First-principles data

r²SCAN+rVV10 predicts that orthorhombic Y4C2Cl5 [No. 71] has a ΔEf of -1.9 eV/atom.
r²SCAN+rVV10 gives monoclinic FeWCl6 [No. 9] a ΔEf of -1.1 eV/atom.
r²SCAN+rVV10 predicts that orthorhombic Ca2Y2S5 [No. 38] has a ΔEf of -2.4 eV/atom.
GGA-PBE predicts that monoclinic Ag3AuTe2 [No. 4] has a ΔEf of 0.0 eV/atom.
GGA-PBE gives Nb3Sb2Te5 [I-43m] a ΔEf of -0.4 eV/atom.
HSE06+D3 predicts that AuSeCl [P21/m] has a ΔEf of -0.2 eV/atom.
r²SCAN+rVV10 gives CsAuF6 [R-3] a ΔEf of -1.7 eV/atom.
r²SCAN predicts that NbIr [P4/mmm] has a ΔEf of -0.6 eV/atom.
r²SCAN gives tetragonal MnScO4 [No. 88] a ΔEf of -2.5 eV/atom.
r²SCAN gives hexagonal Ta2Nb3B4N3 [No. 187] a ΔEf of -1.0 eV/atom.
r²SCAN predicts that tetragonal SrPbF4 [No. 123] has a ΔEf of -3.4 eV/atom.
r²SCAN+rVV10 gives trigonal ordered La2SnBr0.5Cl1.5 [No. 164] a ΔEf of -1.9 eV/atom.
r²SCAN gives Mn2FeO4 [I41/amd] a ΔEf of -1.9 eV/atom.
r²SCAN gives monoclinic RbCd3InO5 [No. 10] a ΔEf of -1.4 eV/atom.
r²SCAN+D4 gives orthorhombic S2Cl2 [No. 43] a ΔEf of -0.3 eV/atom.
r²SCAN predicts that tetragonal Fe(CN)2 [No. 136] has a ΔEf of 0.4 eV/atom.